PBE0 run on MnBeZn2O4 (I-42m), on the lattice of MgBeZn2O4 finished: lowest optical phonon at the zone centre (negative if imaginary) = 147.0 cm⁻¹